At the DFT-r2SCAN level, the (011) facet of Sn$_{6}$NiCa$_{2}$ in Amm2 (a half layer of Sn termination above Sn and Ni) shows a work function of 4.25 eV. According to DFT-r2SCAN, the (110) surface of HoS in Fm-3m (ending in half a plane of HoS over HoS) has a work function of 2.26 eV. At the r2SCAN+rVV10 level, the (10$\bar{1}$) facet of La$_{5}$CaTe$_{6}$ in C2/m (La5CaTe6 termination above La5CaTe6) shows a work function of 2.86 eV. At the DFT-r2SCAN level, the (021) facet of AlTi$_{3}$C in Cmcm (a half layer of Ti termination above Ti) shows a work function of 3.65 eV. At the DFT-r2SCAN level, the (100) facet of SnIn$_{4}$Co$_{2}$Zr$_{4}$ in P2/m (Sn termination above In) shows a work function of 4.59 eV. At the DFT-r2SCAN level, the (110) facet of C15 Cr$_{2}$Ta (a half layer of Cr termination above TaCr) shows a work function of 4.43 eV. At the DFT-r2SCAN level, the (101) facet of Zr$_{4}$HfC$_{5}$ in I4/mmm (a half layer of C termination above Zr, C, Zr, C and Hf) shows a work function of 3.50 eV. According to DFT-r2SCAN, the (110) surface of PdGe2 in Fm-3m (ending in PdGe2 over PdGe2) has a work function of 4.65 eV. At the DFT-r2SCAN level, the (110) facet of cubic Laves phase terbium dialuminide (TbAl termination above Al) shows a work function of 3.29 eV. At the DFT-r2SCAN level, the (100) surface of SmRhZn in Pnma (ending in Sm over Zn) shows a work function of 2.83 eV. At the DFT-r2SCAN level, the (111) surface of TmNi4In in F-43m (ending in In over Ni) shows a work function of 4.49 eV. At the DFT-r2SCAN level, the (0001) facet of NiMnP in P$\bar{6}$2m (Ni$_{3}$P$_{2}$ termination above Mn$_{3}$P) shows a work function of 5.13 eV. At the DFT-r2SCAN level, the (0001) facet of PdCoSb$_{2}$ in P$\bar{3}$m1 (Pd termination above Sb) shows a work function of 4.04 eV. According to DFT-r2SCAN, the (10$\bar{1}$1) facet of Mn$_{2}$GeC in P6$_{3}$/mmc (Mn termination above C) has a work function of 4.11 eV. According to DFT-r2SCAN, the (001) facet of YSi (yttrium monosilicide) in Pnma (YSi termination above YSi) has a work function of 3.19 eV. At the DFT-r2SCAN level, the (001) surface of EuAuIn2 in Cmcm (ending in half a plane of In over In) shows a work function of 4.24 eV. At the DFT-r2SCAN level, the (100) facet of Zr$_{6}$O$_{11}$ in Pmm2 (Zr$_{3}$O$_{6}$ termination above Zr$_{3}$O$_{5}$) shows a work function of 2.49 eV. According to DFT-r2SCAN, the (0001) facet of Ni$_{9}$Mg$_{2}$Ce in R$\bar{3}$m (a half layer of Ni termination above Mg) has a work function of 3.48 eV. At the r2SCAN+rVV10 level, the (100) facet of SnFeAg$_{2}$Se$_{4}$ in Pmn2$_{1}$ (a half layer of Ag$_{2}$Se$_{2}$ termination above FeSnSe$_{2}$) shows a work function of 5.52 eV. At the DFT-r2SCAN level, the (111) facet of Ti$_{8}$CN$_{7}$ in Fm$\bar{3}$m (a half layer of Ti termination above 4 N) shows a work function of 3.71 eV. According to r2SCAN+rVV10, the (10$\bar{1}$0) facet of BiAgCa in P6$_{3}$mc (a half layer of Ca termination above AgBi) has a work function of 2.36 eV. According to DFT-r2SCAN, the (110) surface of L12 Ni3Pt in Pm-3m (ending in NiPt over 2 Ni) has a work function of 4.57 eV. At the DFT-r2SCAN level, the (01$\bar{1}$2) facet of Cu$_{3}$NiMg$_{2}$ in R$\bar{3}$m (Mg termination above NiCu) shows a work function of 3.62 eV. According to DFT-r2SCAN, the (0001) facet of CuIr$_{2}$Ba in R3m (a half layer of Ba termination above Ir) has a work function of 1.68 eV.